Q: What does ωB97X-D3(BJ) give for gaseous SiH(NMe2) (name: (dimethylamido)hydridosilicon)?
A: The energy of zero-point vibrations is 2.483 eV.